| crystal | space group | case | functional | compression modulus [GPa] |
|---|---|---|---|---|
| CsGeBrI2 | No. 123 | on the lattice of CsGeClI2 | r²SCAN | 27 |